First-principles data

Within transition-state theory on HSE06-D3(BJ)//r2SCAN+rVV10 (no better than guessing on published processes), the initial uptake of tricarbonyl(trimethylenemethane)ruthenium with no inhibitor on Si(100)-(2×1) surface with two Cl per dimer (one on each atom) versus an amorphous SiO$_{2}$ surface with 4.1 OH sites per nm² (precursor at 10 Pa) (remark: r2SCAN+rVV10 missed its lab check on sticking probabilities; first steps on ideal surfaces, not a film's selectivity; one patch of a glass that a learned potential made; the limits are for a further step that takes 1 s or no time; the reference surface relaxed to a lower form; the slab has a lower form; this approach missed its lab check on selectivity) is found to have a lower limit of log10 of the uptake rate on Cl-terminated Si over that on SiO2 (250 °C) of -12.0, a lower limit of log10 of the uptake rate on Cl-terminated Si over that on SiO2 (350 °C) of -9.6, a upper limit of log10 of the uptake rate on Cl-terminated Si over that on SiO2 (250 °C) of -9.8 and a upper limit of log10 of the uptake rate on Cl-terminated Si over that on SiO2 (350 °C) of -5.7.